compound & system & functional & remark & interatomic distance from the attacked P center to the leaving-group O [Å] & distance between the attacked P and the Cl of the molecule [Å] & d(Cl_molecule–H_transferred) [Å] & O(leaving)–H(transferred) distance [Å] \\
\hline
borophosphosilicate glass (Si28B6P4O75, B:P:Si = 3:2:14) & reaction P-O + HCl → P-Cl + H-O of one molecule with one P-O bond, at one 1.58 Å bond picked for a low product, with the attacked P bonded to 4 O, and the leaving O to 1 P and 1 Si at an angle of 122° to the bond, in the product & r2SCAN+rVV10 & the glass is a bond-switching model; other bonds change too; the molecule splits at another bond first & 3.23 & 1.96 & 3.97 & 0.98 \\